{"formula": "amorphous Hf74Si26 oxynitride with 11% N", "xc": "r2SCAN+rVV10", "remark": "a learned potential made the glass", "300 K min. thermal conductivity (Cahill-Pohl) [W/m·K]": 0.89, "Cahill-Pohl lower limit to the thermal conductivity at high T [W/m·K]": 0.98, "longitudinal speed of sound [km/s]": 4.64, "S-wave velocity [km/s]": 2.50}
{"formula": "a-Ga0.51Ge0.29W0.2Ox", "xc": "r2SCAN+rVV10", "remark": "a learned potential made the glass; the cells have voids", "300 K min. thermal conductivity (Cahill-Pohl) [W/m·K]": 0.72, "Cahill-Pohl lower limit to the thermal conductivity at high T [W/m·K]": 0.77, "longitudinal speed of sound [km/s]": 3.92, "S-wave velocity [km/s]": 2.17}
{"formula": "amorphous Ge13Se56S31", "xc": "r2SCAN+rVV10", "remark": "a learned potential made the glass; its conductivities tend to be high", "300 K min. thermal conductivity (Cahill-Pohl) [W/m·K]": 0.24, "Cahill-Pohl lower limit to the thermal conductivity at high T [W/m·K]": 0.24, "longitudinal speed of sound [km/s]": 2.04, "S-wave velocity [km/s]": 1.03}
{"formula": "amorphous Si61Y39 oxynitride with 20% N", "xc": "r2SCAN+rVV10", "remark": "a learned potential made the glass", "300 K min. thermal conductivity (Cahill-Pohl) [W/m·K]": 1.1, "Cahill-Pohl lower limit to the thermal conductivity at high T [W/m·K]": 1.3, "longitudinal speed of sound [km/s]": 5.99, "S-wave velocity [km/s]": 3.28}
{"formula": "a-Al0.38Hf0.32Sc0.16Ta0.14Ox", "xc": "r2SCAN+rVV10", "remark": "a learned potential made the glass", "300 K min. thermal conductivity (Cahill-Pohl) [W/m·K]": 1.0, "Cahill-Pohl lower limit to the thermal conductivity at high T [W/m·K]": 1.2, "longitudinal speed of sound [km/s]": 5.24, "S-wave velocity [km/s]": 2.78}
{"formula": "a-In-Sn-O (cation ratio In:Sn = 92:8)", "xc": "r2SCAN+rVV10", "remark": "a learned potential made the glass", "300 K min. thermal conductivity (Cahill-Pohl) [W/m·K]": 0.90, "Cahill-Pohl lower limit to the thermal conductivity at high T [W/m·K]": 1.0, "longitudinal speed of sound [km/s]": 5.05, "S-wave velocity [km/s]": 2.53}
{"formula": "a-La0.4Ti0.32Ta0.28Ox", "xc": "r2SCAN+rVV10", "remark": "a learned potential made the glass", "300 K min. thermal conductivity (Cahill-Pohl) [W/m·K]": 0.82, "Cahill-Pohl lower limit to the thermal conductivity at high T [W/m·K]": 0.90, "longitudinal speed of sound [km/s]": 4.73, "S-wave velocity [km/s]": 2.34}
{"formula": "a-Sn0.71W0.16Mg0.13Ox", "xc": "r2SCAN+rVV10", "remark": "a learned potential made the glass", "300 K min. thermal conductivity (Cahill-Pohl) [W/m·K]": 0.91, "Cahill-Pohl lower limit to the thermal conductivity at high T [W/m·K]": 1.0, "longitudinal speed of sound [km/s]": 4.87, "S-wave velocity [km/s]": 2.59}
{"formula": "amorphous Ta44Hf32Y24 oxide", "xc": "r2SCAN+rVV10", "remark": "a learned potential made the glass", "300 K min. thermal conductivity (Cahill-Pohl) [W/m·K]": 0.85, "Cahill-Pohl lower limit to the thermal conductivity at high T [W/m·K]": 0.94, "longitudinal speed of sound [km/s]": 4.60, "S-wave velocity [km/s]": 2.33}
{"formula": "a-Hf0.59Si0.23Y0.18Ox", "xc": "r2SCAN+rVV10", "remark": "a learned potential made the glass", "300 K min. thermal conductivity (Cahill-Pohl) [W/m·K]": 0.93, "Cahill-Pohl lower limit to the thermal conductivity at high T [W/m·K]": 1.0, "longitudinal speed of sound [km/s]": 4.94, "S-wave velocity [km/s]": 2.62}
{"formula": "amorphous gallium indium tin oxide (Ga0.46In0.35Sn0.19O1.595)", "xc": "r2SCAN+rVV10", "remark": "a learned potential made the glass", "300 K min. thermal conductivity (Cahill-Pohl) [W/m·K]": 0.96, "Cahill-Pohl lower limit to the thermal conductivity at high T [W/m·K]": 1.1, "longitudinal speed of sound [km/s]": 5.25, "S-wave velocity [km/s]": 2.67}
{"formula": "a-Si0.55Al0.27B0.11Ti0.07Ox", "xc": "r2SCAN+rVV10", "remark": "a learned potential made the glass; the cells have voids", "300 K min. thermal conductivity (Cahill-Pohl) [W/m·K]": 1.1, "Cahill-Pohl lower limit to the thermal conductivity at high T [W/m·K]": 1.3, "longitudinal speed of sound [km/s]": 6.13, "S-wave velocity [km/s]": 3.47}
{"formula": "a-Hf-Ba-O-N (cation ratio Hf:Ba = 65:35, N/(N+O) = 0.31)", "xc": "r2SCAN+rVV10", "remark": "a learned potential made the glass", "300 K min. thermal conductivity (Cahill-Pohl) [W/m·K]": 0.64, "Cahill-Pohl lower limit to the thermal conductivity at high T [W/m·K]": 0.68, "longitudinal speed of sound [km/s]": 3.88, "S-wave velocity [km/s]": 1.99}
{"formula": "a-Si-Ca-O-N (cation ratio Si:Ca = 51:49, N/(N+O) = 0.26)", "xc": "r2SCAN+rVV10", "remark": "a learned potential made the glass", "300 K min. thermal conductivity (Cahill-Pohl) [W/m·K]": 1.1, "Cahill-Pohl lower limit to the thermal conductivity at high T [W/m·K]": 1.3, "longitudinal speed of sound [km/s]": 6.46, "S-wave velocity [km/s]": 3.49}
{"formula": "a-Ge–Sb–S (21 at.% Ge, 29 at.% Sb and 50 at.% S)", "xc": "r2SCAN+rVV10", "remark": "a learned potential made the glass; its conductivities tend to be high", "300 K min. thermal conductivity (Cahill-Pohl) [W/m·K]": 0.35, "Cahill-Pohl lower limit to the thermal conductivity at high T [W/m·K]": 0.36, "longitudinal speed of sound [km/s]": 2.75, "S-wave velocity [km/s]": 1.54}
{"formula": "amorphous Si51La36Al13 oxide", "xc": "r2SCAN+rVV10", "remark": "a learned potential made the glass", "300 K min. thermal conductivity (Cahill-Pohl) [W/m·K]": 0.88, "Cahill-Pohl lower limit to the thermal conductivity at high T [W/m·K]": 0.97, "longitudinal speed of sound [km/s]": 4.97, "S-wave velocity [km/s]": 2.63}
{"formula": "a-Si0.198C0.744N0.058:H (14 at.% H, 2.744 g/cc)", "xc": "r2SCAN+rVV10", "remark": "a learned potential made the glass; the glass is under strong stress", "300 K min. thermal conductivity (Cahill-Pohl) [W/m·K]": 1.8, "Cahill-Pohl lower limit to the thermal conductivity at high T [W/m·K]": 3.5, "longitudinal speed of sound [km/s]": 11.7, "S-wave velocity [km/s]": 6.69}
{"formula": "a-Ta0.51Hf0.49Ox", "xc": "r2SCAN+rVV10", "remark": "a learned potential made the glass", "300 K min. thermal conductivity (Cahill-Pohl) [W/m·K]": 0.82, "Cahill-Pohl lower limit to the thermal conductivity at high T [W/m·K]": 0.89, "longitudinal speed of sound [km/s]": 4.25, "S-wave velocity [km/s]": 2.29}
{"formula": "a-AlWOx (Al:W = 85:15)", "xc": "r2SCAN+rVV10", "remark": "a learned potential made the glass", "300 K min. thermal conductivity (Cahill-Pohl) [W/m·K]": 1.2, "Cahill-Pohl lower limit to the thermal conductivity at high T [W/m·K]": 1.4, "longitudinal speed of sound [km/s]": 6.26, "S-wave velocity [km/s]": 3.48}
{"formula": "a-Si–C–N–O (22 at.% Si, 54 at.% C, 14 at.% N and 10 at.% O, 2.592 g/cc)", "xc": "r2SCAN+rVV10", "remark": "a learned potential made the glass", "300 K min. thermal conductivity (Cahill-Pohl) [W/m·K]": 1.6, "Cahill-Pohl lower limit to the thermal conductivity at high T [W/m·K]": 2.6, "longitudinal speed of sound [km/s]": 10.2, "S-wave velocity [km/s]": 5.94}
{"formula": "a-Ge–Te–Se (26 at.% Ge, 31 at.% Te and 43 at.% Se)", "xc": "r2SCAN+rVV10", "remark": "a learned potential made the glass; its conductivities tend to be high", "300 K min. thermal conductivity (Cahill-Pohl) [W/m·K]": 0.24, "Cahill-Pohl lower limit to the thermal conductivity at high T [W/m·K]": 0.24, "longitudinal speed of sound [km/s]": 2.16, "S-wave velocity [km/s]": 1.18}
{"formula": "a-Hf-Si-O-N (cation ratio Hf:Si = 65:35, N/(N+O) = 0.5)", "xc": "r2SCAN+rVV10", "remark": "a learned potential made the glass", "300 K min. thermal conductivity (Cahill-Pohl) [W/m·K]": 0.98, "Cahill-Pohl lower limit to the thermal conductivity at high T [W/m·K]": 1.1, "longitudinal speed of sound [km/s]": 5.19, "S-wave velocity [km/s]": 2.74}
{"formula": "a-La0.69Hf0.18Si0.13Ox", "xc": "r2SCAN+rVV10", "remark": "a learned potential made the glass", "300 K min. thermal conductivity (Cahill-Pohl) [W/m·K]": 0.76, "Cahill-Pohl lower limit to the thermal conductivity at high T [W/m·K]": 0.83, "longitudinal speed of sound [km/s]": 4.58, "S-wave velocity [km/s]": 2.31}
{"formula": "amorphous Si64Sr29Al7 oxide", "xc": "r2SCAN+rVV10", "remark": "a learned potential made the glass", "300 K min. thermal conductivity (Cahill-Pohl) [W/m·K]": 0.91, "Cahill-Pohl lower limit to the thermal conductivity at high T [W/m·K]": 1.0, "longitudinal speed of sound [km/s]": 5.10, "S-wave velocity [km/s]": 2.87}
{"formula": "a-Sb–Te–Se (16 at.% Sb, 64 at.% Te and 20 at.% Se)", "xc": "r2SCAN+rVV10", "remark": "a learned potential made the glass; its conductivities tend to be high", "300 K min. thermal conductivity (Cahill-Pohl) [W/m·K]": 0.23, "Cahill-Pohl lower limit to the thermal conductivity at high T [W/m·K]": 0.23, "longitudinal speed of sound [km/s]": 2.17, "S-wave velocity [km/s]": 1.15}
{"formula": "a-Ge–As–Se (40 at.% Ge, 22 at.% As and 38 at.% Se)", "xc": "r2SCAN+rVV10", "remark": "a learned potential made the glass; its conductivities tend to be high", "300 K min. thermal conductivity (Cahill-Pohl) [W/m·K]": 0.39, "Cahill-Pohl lower limit to the thermal conductivity at high T [W/m·K]": 0.40, "longitudinal speed of sound [km/s]": 2.98, "S-wave velocity [km/s]": 1.65}
{"formula": "a-Si–Te–S (46 at.% Si, 31 at.% Te and 23 at.% S)", "xc": "r2SCAN+rVV10", "remark": "a learned potential made the glass; its conductivities tend to be high", "300 K min. thermal conductivity (Cahill-Pohl) [W/m·K]": 0.39, "Cahill-Pohl lower limit to the thermal conductivity at high T [W/m·K]": 0.40, "longitudinal speed of sound [km/s]": 3.21, "S-wave velocity [km/s]": 1.83}
{"formula": "amorphous Ge49Te29Se22", "xc": "r2SCAN+rVV10", "remark": "a learned potential made the glass; its conductivities tend to be high", "300 K min. thermal conductivity (Cahill-Pohl) [W/m·K]": 0.33, "Cahill-Pohl lower limit to the thermal conductivity at high T [W/m·K]": 0.34, "longitudinal speed of sound [km/s]": 2.67, "S-wave velocity [km/s]": 1.49}
{"formula": "a-Si0.268C0.561N0.171:H (18 at.% H, 2.382 g/cc)", "xc": "r2SCAN+rVV10", "remark": "a learned potential made the glass", "300 K min. thermal conductivity (Cahill-Pohl) [W/m·K]": 1.7, "Cahill-Pohl lower limit to the thermal conductivity at high T [W/m·K]": 2.6, "longitudinal speed of sound [km/s]": 9.78, "S-wave velocity [km/s]": 5.70}
{"formula": "amorphous As50Sb10Sn10Te30", "xc": "r2SCAN+rVV10", "remark": "a learned potential made the glass; its conductivities tend to be high", "300 K min. thermal conductivity (Cahill-Pohl) [W/m·K]": 0.30, "Cahill-Pohl lower limit to the thermal conductivity at high T [W/m·K]": 0.30, "longitudinal speed of sound [km/s]": 2.50, "S-wave velocity [km/s]": 1.38}
{"formula": "a-In0.66Mg0.29Ge0.05Ox", "xc": "r2SCAN+rVV10", "remark": "a learned potential made the glass", "300 K min. thermal conductivity (Cahill-Pohl) [W/m·K]": 0.94, "Cahill-Pohl lower limit to the thermal conductivity at high T [W/m·K]": 1.1, "longitudinal speed of sound [km/s]": 5.19, "S-wave velocity [km/s]": 2.63}
{"formula": "a-Si-Al-Zr-O-N (cation ratio Si:Al:Zr = 60:32:8, N/(N+O) = 0.51)", "xc": "r2SCAN+rVV10", "remark": "a learned potential made the glass", "300 K min. thermal conductivity (Cahill-Pohl) [W/m·K]": 1.4, "Cahill-Pohl lower limit to the thermal conductivity at high T [W/m·K]": 1.9, "longitudinal speed of sound [km/s]": 8.33, "S-wave velocity [km/s]": 4.69}